| Compound | Symmetry | System | Theory | Remark | Bulk modulus [GPa] | experiment |
|---|---|---|---|---|---|---|
| Cd$_6$HgS$_3$Te$_4$ | R3m | - | Stillinger-Weber (force field) | - | 48 | - |
| Ti3NbCo2 | P4/mmm | - | PET-OMat-S (machine-learned potential) | - | 149 | - |
| rock-salt ZnS | Fm$\bar{3}$m | - | GGA-PBEsol | - | 101 | bulk modulus = 85 GPa (high-pressure phase, extrapolated to zero pressure, diamond-anvil powder XRD) |
| Ga$_2$B$_2$As$_3$Sb | P3m1 | - | GGA-PBEsol | - | 81 | - |
| InAu3O6 | P-1 | - | GGA-PBEsol | doubtful: it relaxed to a cell whose proportions differ from the given one's by over 8% | 110 | - |
| NiAg3Cu4 | Pmm2 | - | EAM (force field) | - | 114 | - |
| TaNbW$_2$C$_3$ | R3m | - | PET-OMat-S (machine-learned potential) | - | 285 | - |
| HfInS$_2$ | R$\bar{3}$m | - | r²SCAN | - | 39 | - |
| Ni$_3$AgSn$_2$Sb | Cm | - | MACE-MPA-0 (machine-learned potential) | - | 88 | - |
| HfWS2Se2 | P-3m1 | - | r²SCAN+rVV10 | - | 41 | - |
| Nb | Fd$\bar{3}$m | - | GGA-PBEsol | - | 182 | Nb (bcc, Im-3m): bulk modulus = 169 GPa |
| Sc8Si | I4/mmm | - | GGA-PBEsol | - | 64 | - |
| ScBi2AlGaN5 | Cm | - | PET-OMat-S (machine-learned potential) | - | 108 | - |
| Cs$_2$ScBr$_5$ | P4/mmm | - | PET-OMAD-S (machine-learned potential) | - | 11 | - |
| TiVS$_2$Se$_2$ | P$\bar{3}$m1 | - | r²SCAN+rVV10 | - | 40 | - |
| Y$_6$ScInN$_8$ | P2/m | - | MACE-MPA-0 (machine-learned potential) | - | 156 | - |
| Au$_2$TiF$_6$ | P$\bar{3}$1m | - | PET-MAD-S 1.6+D3(BJ) (machine-learned potential) | doubtful: the cell is unstable against strain in DFT | 85 | - |
| TiPt$_2$Si$_6$ | P$\bar{3}$m1 | - | PET-OMat-S (machine-learned potential) | - | 124 | - |
| CaNb$_2$In$_4$ | I4/mmm | - | PET-OMat-S (machine-learned potential) | - | 77 | - |
| La$_2$Rh$_2$PdSn$_3$ | Amm2 | - | PET-MAD-S 1.6 (machine-learned potential) | - | 83 | - |
| MnPd$_2$Al$_4$ | R$\bar{3}$m | - | SevenNet-0 (machine-learned potential) | - | 117 | - |
| Ti7Te | Fm-3m | - | MACE-MPA-0 (machine-learned potential) | - | 117 | - |
| CaK$_2$I$_4$ | C2/m | at the lattice parameters of CaTl$_2$I$_4$ | PET-MAD-S 1.6 (machine-learned potential) | - | 12 | - |
| Mn$_3$Ru$_4$Zn | R$\bar{3}$m | - | PET-OMat-S (machine-learned potential) | - | 193 | - |
| NbRu$_5$Al$_4$ | P4/mmm | - | PET-OMat-S (machine-learned potential) | - | 200 | - |
| InGa$_2$AlAs$_4$ | P$\bar{4}$2m | - | PET-MAD-S 1.6 (machine-learned potential) | - | 62 | - |
| AgErLa2 | No. 139 | - | MACE-MPA-0 (machine-learned potential) | - | 40 | - |
| MoAg$_4$ | I4/mmm | - | EAM (force field) | - | 109 | - |
| CaAg$_6$Ge$_2$ | P4/mmm | - | HSE | - | 75 | - |
| PtCo$_2$Ni$_2$Si$_{10}$ | R3m | - | MACE-MPA-0 (machine-learned potential) | - | 172 | - |
| Li4B4TeSSe6 | No. 1 | - | PET-OMAD-S (machine-learned potential) | - | 53 | - |
| Na2TeF6 | P-31c | - | PET-MAD-S 1.6+D3(BJ) (machine-learned potential) | - | 33 | - |